Simulation summary

- H at an interstitial site in amorphous In-Ga oxide (In:Ga = 1:2 at. ratio), 180-atom cell, configuration 6: HISS + transition-state theory with r2SCAN prefactors (remark: a learned potential made the glass; the activation energy is too high, to judge by measurements) log10 of the diffusivity's Arrhenius prefactor in cm²/s (charge +1, 100 to 400 °C) -2.0
- amorphous indium-zinc oxide (5:1 In:Zn), O atom (bonded to 3 In; to 4 In without the defect; 2.67 Å from the defect) at interstitial H (charge -1; as H on metal; nearest metals In at 1.8 Å, In at 1.9 Å, In at 3.0 Å, In at 3.5 Å and Zn at 3.6 Å): HSE06 on r2SCAN geometries (remark: such values missed their lab check; a learned potential made the glass; usually not the lowest form at this charge) quadrupole coupling C_Q of ¹⁷O 5.11 MHz
- hydroxylated α-Al2O3(0001), with 15.3 bridging OH per nm², reaction O-H* + Ga(NMe2)3 → O-Ga(NMe2)2* + HNMe2 (first ligand exchange), 1.37 nm² cell: RPBE//r2SCAN+rVV10 (remark: not checked against measurements; other bonds change too) reaction energy (from the separated reactants to the separated products) 0.18 eV, reaction energy (from the separated reactants to the adsorbed products, before desorption) 0.66 eV, desorption energy of the gaseous product -0.48 eV
- TiO₂ (space group #136), rutile-type, [010] shear of (001) planes, otherwise stress-free: DFT (r2SCAN) volume change (at 1.4% shear strain) 0.0 %
- HfSiO₄ (space group #141), Y substitutional on Hf complexed with an interstitial H atom, most stable configuration of each charge state: HSEsol (remark: the supercell may bias an open shell's anisotropy; not checked against measurements) slope of the formation energy with tensile biaxial strain in the (001) plane (charge +1, Fermi level at the valence band top) -193 meV/%, slope of the formation energy with tensile strain under uniaxial stress along [100] (charge +1, Fermi level at the valence band top, minimum over orientations) -115 meV/%, slope of the formation energy with tensile strain under uniaxial stress along [100] (charge +1, Fermi level at the valence band top, maximum over orientations) -68 meV/%
- splitting of surface-bound HCHO into surface-bound CH₂ and one O adatom on Mo(110) with C6H5C2H5 preadsorbed at an areal density of 1.7 nm⁻², 1.75 nm² cell, PhEt: ethylbenzene: RPBE//rev-vdW-DF2 (remark: the search may have missed a lower arrangement of the layer; any barrier to entering the layer is left out) energy of the transition state relative to the gas-phase reactant -0.81 eV
- amorphous SiO₂ slab with an areal density of 4.1 OH per nm², etch step (*O)SiF3 + HF(g) + NH3(g) → *OH + NH3(g) + SiF4(g) (HF breaking the last Si-O back bond, with NH3 as the proton's relay; once the site has reacted with 1 HF), starting geometry around one Si atom: Si-F bonds of 1.56, 1.57 and 1.57 Å, Si-O bond of 1.59 Å, in a cell of 1.45 nm²: ωB97M-V//r2SCAN+rVV10 (remark: not checked against measurements; one patch of a glass that a learned potential made; one site of one small amorphous model; the surface is metastable, as it has a lower form) reaction energy (from the separated reactants to the separated products) 0.04 eV, reaction energy (from the separated reactants to the separated products, at the best site found) -0.12 eV
- wurtzite AlN (space group #186), Co substitutional on Al, q = +1, 5 unpaired e⁻, directional avg., excl. free-carrier scattering: PBEsol (partly with r2SCAN force constants) + T-matrix and Boltzmann transport (remark: the same calculation in r2SCAN missed its lab check on dopants that give free carriers; the defect's scattering is probably a little low; leaves out scattering by the defect's spin or reorientation) lattice thermal conductivity at 300 K (1e17 defects/cm³) 312 W/(m K), lattice thermal conductivity at 300 K (1e18 defects/cm³) 308 W/(m K), lattice thermal conductivity at 300 K (1e19 defects/cm³) 276 W/(m K), lattice thermal conductivity at 300 K (1e20 defects/cm³) 168 W/(m K), lattice thermal conductivity at 300 K (1e21 defects/cm³) 65.3 W/(m K)
- amorphous gallium-zinc oxide (2:1 Ga:Zn), O atom (bonded to 2 Ga and 1 Zn; 3.04 Å from the defect) at an O vacancy holding one H (charge +1; as H on metal; the missing O was bonded to 2 Ga and 1 Zn; nearest metals Ga at 1.8 Å, Zn at 2.1 Å, Ga at 2.7 Å, Ga at 3.6 Å and Ga at 3.6 Å): LAK on r2SCAN geometries (remark: such values missed their lab check; a learned potential made the glass) quadrupole coupling C_Q of ¹⁷O 6.25 MHz
- a-InGaZnO (In:Ga:Zn = 4:2:3), O atom (bonded to 3 In and 1 Zn; 2.93 Å from the defect) at an O vacancy (charge +2; the missing O was bonded to 4 In; nearest metals In at 2.3 Å, In at 2.5 Å, In at 2.6 Å, Zn at 3.2 Å and In at 3.4 Å): DFT (r2SCAN) (remark: such values missed their lab check; a learned potential made the glass) quadrupole coupling C_Q of ¹⁷O 2.95 MHz, field-gradient asymmetry η 0.19
- elementary step HCOOH* ⟶ CHOH* + O* on a Ru(0001) surface precovered with 2,3-dimethylbutadiene at 1.3 nm⁻², 1.59 nm² cell, dmbd: 2,3-dimethylbutadiene: RPBE//rev-vdW-DF2 (remark: any barrier to entering the layer is left out) energy of the transition state relative to the gas-phase reactant 0.80 eV
- bare buckled-dimer Si(100)-p(2×2) + Br (5.1 nm⁻²), recoil ejection of Br from the surface, outermost Br coordinated to 1 Si of the surface, one run after a 4.966 eV kick straight out along the normal, lateral cell area 1.18 nm², 0 K: r2SCAN molecular dynamics greatest force pulling the Br back 2.36 eV/Å, rise of the Br at the greatest force 0.71 Å, angle of its flight from the normal (as the Br comes clear) 16 degrees, kinetic energy of its lateral motion (as the Br comes clear) 0.05 eV, kinetic energy of the slab (as the Br comes clear) 0.44 eV, largest displacement in the slab (as the Br comes clear) 0.65 Å